Computed values

| Crystal | Space group | Functional | Result | experiment |
|---|---|---|---|---|
| Zn2GeO3 | P-1 | r2SCAN | density 5.07 g/cm³; energy above competing phases 51 meV/atom; cohesive energy 4.08 eV/atom | - |
| LiHg₂GaS₄(114) | No. 82 | r2SCAN+rVV10 | surface energy 0.59 J/m² | - |
| Mn₃S₄ | No. 65 | r2SCAN+rVV10 | formation energy -0.96 eV per atom | - |
| Cr₂IrSe₅ | No. 62 | r2SCAN+rVV10 | volume 19.8 Å³ per atom | - |
| S | P4/n | rev-vdW-DF2 | density 1.89 g/cm³; energy above competing phases 21 meV/atom | S (Fddd): density 2 g/cm³ (293 K) |
| LaBiZnO4 | C2/c | r2SCAN+rVV10 | density 7.14 g/cm³; energy above competing phases 90 meV/atom; cohesive energy 5.07 eV/atom | - |
| Ca2SiO4 | Fd-3m | DD-r2SCANH | theoretical band gap 5.70 eV | - |
| Fe₂Ga₂Te₅ | No. 5 | r2SCAN+rVV10 | largest atomic moment 3.20 μB; magnetisation 0.00 T; lead of parallel spins over the best other order -179 meV per magnetic atom | - |